DFT results

1. TaB2 (10-12) [P6/mmm]/SrMg2N2 (10-11) [P-3m1] interface, lattice match 3: r2SCAN+rVV10 (remark: this method failed a lab check: work of separation) interfacial work of separation 1.95 J/m2
2. GeAsSe (001) [Pnna]/TaON (100) [P2_1/c] interface: r2SCAN+rVV10 interfacial work of separation 0.297 J/m2, d_min (film–substrate) 3.04 Å, interface dipole (ID) -0.467 eV
3. Si3Ge (112) [P-4m2] [diamond structure (110)]/KLaTe2 (10-14) [R-3m] interface: r2SCAN+rVV10 interfacial work of separation 0.689 J/m2, d_min (film–substrate) 2.62 Å, interface dipole (ID) 1.66 eV
4. Rh (111) on a SiO2 (0001) (quartz structure) substrate: r2SCAN+rVV10 (remark: this method failed a lab check: a work of adhesion's change between two substrates) interfacial work of separation 0.380 J/m2, adhesion work (no more than twice the surface energy of the metal) 0.381 J/m2, equilibrium wetting angle θeq 149 deg
5. TaO2 (100) [P4_2/mnm]/HfO2 (111) [Fm-3m] interface, lattice match 2: r2SCAN+rVV10 (remark: this method failed a lab check: work of separation) interfacial work of separation 1.67 J/m2
6. Ti3AlC2 (0001) [P6_3/mmc]/LaZn5 (0001) [P6/mmm] interface: r2SCAN+rVV10 interfacial work of separation 4.04 J/m2, d_min (film–substrate) 2.71 Å, contact potential difference 0.00603 eV
7. Fddd TiSi2(010) on Fd-3m C(100): r2SCAN+rVV10 (remark: this method failed a lab check: work of separation) interfacial work of separation 3.31 J/m2
8. P4/nmm LaOCl(001) on F-43m InP(110), fit 2: r2SCAN+rVV10 interfacial work of separation 0.401 J/m2, d_min (film–substrate) 2.78 Å, interface dipole (ID) -0.173 eV
9. Al (110) [Fm-3m]/Pb2O3 (100) [P2_1/c] interface: r2SCAN+rVV10 (remark: this method failed a lab check: work of separation) interfacial work of separation 2.19 J/m2
10. BaSrTi2O6 (110) [I4mm] [perovskite (100)]/Cs2S3 (010) [Cmc2_1] interface: r2SCAN+rVV10 interfacial work of separation 0.703 J/m2, d_min (film–substrate) 2.66 Å, interface dipole (ID) 2.40 eV
11. Pt (111) [Fm-3m]/Pd (111) [Fm-3m] interface, lattice match 2: r2SCAN+rVV10 interfacial work of separation 3.67 J/m2, d_min (film–substrate) 2.55 Å, contact potential difference 0.552 eV
12. InP (110) [F-43m]/NdAlO3 (11-20) [R-3c] interface: r2SCAN+rVV10 interfacial work of separation 0.912 J/m2, d_min (film–substrate) 2.16 Å, interface dipole (ID) 0.507 eV